Calculated properties

According to binary-encounter-Bethe (BEB) theory on G0W0 levels//ωB97X-D3(BJ), gaseous SiF3Br (name: bromotrifluorosilane) (remark: this method missed its lab check) has a maximum total ionisation cross section by electron impact of 9.05 Å². At the binary-encounter-Bethe (BEB) theory on Hartree-Fock orbitals with an ωB97M-V threshold level, gaseous Si(SH)4 (name: tetrakis(sulfanyl)silane) (remark: this method missed its lab check) shows a maximum total ionisation cross section by electron impact of 18.3 Å². According to binary-encounter-Bethe (BEB) theory on Hartree-Fock orbitals with an ωB97M-V threshold, gaseous SeHCl (name: chlorohydridoselenium) (remark: this method missed its lab check) has a maximum total ionisation cross section by electron impact of 7.69 Å². According to binary-encounter-Bethe (BEB) theory on Hartree-Fock orbitals with an ωB97M-V threshold, gaseous ZnMeF (name: fluoro(methyl)zinc) (remark: this method missed its lab check) has a maximum total ionisation cross section by electron impact of 6.35 Å². At the binary-encounter-Bethe (BEB) theory on Hartree-Fock orbitals with an ωB97M-V threshold level, gaseous SnH2(py) (name: dihydrido(pyridine)tin) (remark: this method missed its lab check) shows a maximum total ionisation cross section by electron impact of 17.2 Å². At the binary-encounter-Bethe (BEB) theory on Hartree-Fock orbitals with an ωB97M-V threshold level, gaseous AlMe(NMe2)2 (name: bis(dimethylamido)(methyl)aluminium) (remark: this method missed its lab check) shows a maximum total ionisation cross section by electron impact of 21.4 Å². According to binary-encounter-Bethe (BEB) theory on Hartree-Fock orbitals with an ωB97M-V threshold, gaseous BPhCl2 (name: dichloro(phenyl)borane) (remark: this method missed its lab check) has a maximum total ionisation cross section by electron impact of 19.5 Å². According to binary-encounter-Bethe (BEB) theory on G0W0 levels//ωB97X-D3(BJ), gaseous ZnCl(OEt) (name: chloro(ethoxo)zinc) (remark: this method missed its lab check) has a maximum total ionisation cross section by electron impact of 13.5 Å². According to binary-encounter-Bethe (BEB) theory on Hartree-Fock orbitals with an ωB97M-V threshold, gaseous GaS (name: gallium monosulfide) (remark: this method missed its lab check) has a maximum total ionisation cross section by electron impact of 7.55 Å². At the binary-encounter-Bethe (BEB) theory on Hartree-Fock orbitals with an ωB97M-V threshold level, gaseous Ga(iPr)2 (name: diisopropylgallium) (remark: this method missed its lab check) shows a maximum total ionisation cross section by electron impact of 19.9 Å². At the binary-encounter-Bethe (BEB) theory on G0W0 levels//ωB97X-D3(BJ) level, gaseous CF2ClBr (name: bromochlorodifluoromethane) (remark: this method missed its lab check) shows a maximum total ionisation cross section by electron impact of 10.7 Å². According to binary-encounter-Bethe (BEB) theory on Hartree-Fock orbitals with an ωB97M-V threshold, gaseous Si(SiH3)Cl (name: chloro(silyl)silicon) (remark: this method missed its lab check) has a maximum total ionisation cross section by electron impact of 11.3 Å². At the binary-encounter-Bethe (BEB) theory on G0W0 levels//ωB97X-D3(BJ) level, gaseous MoCpF (name: (cyclopentadienyl)fluoromolybdenum) (remark: not checked against measurements) shows a maximum total ionisation cross section by electron impact of 19.3 Å² and an electron impact energy at maximum σ_ion of 74 eV. According to binary-encounter-Bethe (BEB) theory on G0W0 levels//ωB97X-D3(BJ), gaseous Sn(OtBu)2 (name: bis(tert-butoxo)tin) (remark: this method missed its lab check) has a maximum total ionisation cross section by electron impact of 31.5 Å². According to binary-encounter-Bethe (BEB) theory on Hartree-Fock orbitals with an ωB97M-V threshold, gaseous GeH2(NMe2) (name: (dimethylamido)dihydridogermanium) (remark: this method missed its lab check) has a maximum total ionisation cross section by electron impact of 12.0 Å². According to binary-encounter-Bethe (BEB) theory on G0W0 levels//ωB97X-D3(BJ), gaseous SbBr (name: antimony monobromide) (remark: this method missed its lab check) has a maximum total ionisation cross section by electron impact of 9.67 Å².